When rhombohedral LaZnAsSe in R-3m, rhombohedral is calculated with HSE06, the calculated direct band gap is 0.89 eV and the calculated band gap including spin-orbit coupling is 0.82 eV. We ran r2SCAN+rVV10 on Mg(ClO3)2·6H2O in P21/c and found that its c-axis hole effective mass is 4.3 m_e and its m*<sub>h</sub>,b is 17 m_e. We ran r2SCAN on orthorhombic SrPtAl<sub>3</sub> in Pnma, orthorhombic and found that its interband part of Im ε(ω) at a photon energy of 0.5 eV is 37, its interband part of Im ε(ω) at a photon energy of 0.75 eV is 46, its interband part of Im ε(ω) at a photon energy of 1 eV is 34, its interband part of Im ε(ω) at a photon energy of 1.25 eV is 26, its interband part of Im ε(ω) at a photon energy of 1.5 eV is 20 and its interband part of Im ε(ω) at a photon energy of 2 eV is 16. When monoclinic Mn<sub>2</sub>P<sub>5</sub>O<sub>16</sub> in P2/c, monoclinic is calculated with r2SCAN+U, the average Bader volume of Mn is 7.0 Å3, the average Bader volume of P is 2.8 Å3 and the average Bader volume of O is 15.7 Å3. When tetragonal Ni<sub>2</sub>PtAu in P4/nmm, tetragonal is calculated with r2SCAN, the average net Bader charge per Ni atom is 0.31 e, the average net Bader charge per Pt atom is -0.43 e and the average net Bader charge per Au atom is -0.19 e. When tetragonal LaZnSnH in P4/nmm, tetragonal is calculated with r2SCAN, the Fermi-level DOS projected onto La 5d orbitals (per eV per La atom) is 0.072, the Fermi-level DOS projected onto La 4f orbitals (per eV per La atom) is 0.045, the Fermi-level DOS projected onto Zn 3d orbitals (per eV per Zn atom) is 0.005, the Fermi-level DOS projected onto Sn 5s orbitals (per eV per Sn atom) is 0.004, the Fermi-level DOS projected onto Sn 5p orbitals (per eV per Sn atom) is 0.14 and the Fermi-level DOS projected onto H 1s orbitals (per eV per H atom) is 0.010. We ran r2SCAN on cubic MgHfCoRh in F-43m, cubic and found that its R at λ = 450 nm is 42 %, its R at λ = 550 nm is 52 %, its R at λ = 633 nm is 53 % and its R at λ = 650 nm is 53 %. We ran r2SCAN on CeZn3As3 in Ama2 and found that its average volume per atom is 22.1 Å³/atom. When La2Cu2O2TeS in P4mm is calculated with r2SCAN, the principal component of the electric field gradient at the copper site is -1.35 ×10²¹ V/m², the EFG asymmetry (Cu) is 0.85, the Cu quadrupolar coupling constant C<sub>Q</sub> (absolute value) is 7.17 MHz, the highest zero-field quadrupole resonance frequency of the Cu nuclei is 4.00 MHz, the principal component of the electric field gradient at the oxygen site is 0.64 ×10²¹ V/m² and the EFG asymmetry (O) is 0.76. We ran r2SCAN shifted to the HSE06 gap on pseudowollastonite (calcium metasilicate) in C2/c, monoclinic and found that its RI (long-wavelength limit) is 1.63, its ion-clamped dielectric constant is 2.65, its index of refraction n for 589 nm light is 1.64, its Δn (long-wavelength limit) is 0.033, its birefringence at a wavelength of 589 nm is 0.035 and its Abbe coefficient is 67. As measured, CaSiO3 (amorphous) has a refractive index of 1.628 (at 589 nm, glass). As measured, CaSiO3 (wollastonite, P-1) has a size of the birefringence of 0.014 (at 589 nm, gamma minus alpha). We ran r2SCAN on tetragonal Ba<sub>2</sub>ZnSn<sub>7</sub> in P-4m2, tetragonal and found that its Sn–Sn nearest-neighbor distance is 2.90 Å, its closest Zn–Sn contact distance is 2.97 Å and its closest Ba–Sn contact distance is 3.70 Å. When orthorhombic La<sub>2</sub>Pt<sub>8</sub>B in Amm2, orthorhombic is calculated with r2SCAN, the calculated band gap including spin-orbit coupling is 0.00 eV. When C2H3N5O2 in P212121 is calculated with r2SCAN+rVV10, the DOS effective mass m<sub>d</sub>* of the conduction band is 13 m_e, the effective density of states for electrons at room temperature is 1.2e+21 cm^-3, the energy distance from the lowest conduction band to the next is 0.00 eV, the hole eff. mass is 10 m_e, the m<sub>h</sub>* (DOS) is 11 m_e and the effective density of states in the valence band at room temperature is 9.7e+20 cm^-3. When monoclinic tungsten dioxide is calculated with r2SCAN+U, the heat of formation is -1.98 eV/atom. When it is measured, the formation enthalpy is -590 kJ/mol (monoclinic). When trigonal Rb<sub>3</sub>YPu<sub>2</sub>O<sub>9</sub> in P3m1, trigonal is calculated with HSE06, the calculated direct band gap is 2.81 eV. We ran r2SCAN on RuRh4Pd in P4/mmm and found that its average Bader volume of Ru is 13.4 Å3, its average Bader volume of Rh is 13.9 Å3 and its average Bader volume of Pd is 14.2 Å3. When LaZrNbN3 in P21/m is calculated with r2SCAN, the average Bader volume of La is 17.8 Å3, the average Bader volume of Zr is 12.0 Å3, the average Bader volume of Nb is 13.0 Å3 and the average Bader volume of N is 12.6 Å3. We ran r2SCAN+U on trigonal Ni<sub>15</sub>Ti<sub>4</sub>O<sub>24</sub> in P-3m1, trigonal and found that its 3d-projected electron count per Ni site in the occupied bands is 8.2, its occupied Ni 3d band centre relative to the VBM is -2.69 eV, its 3d-projected electron count per Ti site in the occupied bands is 2.0, its occupied Ti 3d band centre relative to the VBM is -3.43 eV, its 2p-projected electron count per O site in the occupied bands is 5.1 and its occupied O 2p band centre relative to the VBM is -3.23 eV. We ran r2SCAN+rVV10 on tetragonal (NH<sub>4</sub>)<sub>4</sub>HgBr<sub>6</sub> in P4/mnc, tetragonal and found that its principal component of the electric field gradient at the nitrogen site is 0.28 ×10²¹ V/m², its EFG asymmetry (N) is 0.88, its N quadrupolar coupling constant C<sub>Q</sub> (absolute value) is 0.138 MHz and its highest zero-field quadrupole resonance frequency of the N nuclei is 0.133 MHz. We ran r2SCAN on cubic Y<sub>12</sub>MgFe<sub>6</sub> in Im-3, cubic and found that its number of interstitial electrons per formula unit is 0.67. We ran r2SCAN on UCoSiC in P4/nmm and found that its ρλ along the worst axis is 428 ×10⁻¹⁶ Ω m². When TiTaMoGa in P4mm is calculated with r2SCAN, the CIE 1976 lightness is 80, the CIE 1976 a* coordinate is 1, the b* (CIELAB color) is -2 and the metric chroma C*<sub>ab</sub> is 2. When Y3RhIrPtZn3 in P-6 is calculated with r2SCAN, the density of states at the Fermi level with spin-orbit coupling is 0.56 per eV per atom and the SOC-corrected cohesive energy is 4.54 eV/atom. When tetragonal Hf<sub>4</sub>InGe<sub>7</sub> in I-4m2, tetragonal is calculated with r2SCAN, the calculated energy gap is 0.00 eV.